First-principles data

Calculations on GaAl₅Sb₆ in P3m1, #156 with GGA-PBE yield a lowest optical phonon at the zone centre (negative if imaginary) of 29.50 cm⁻¹.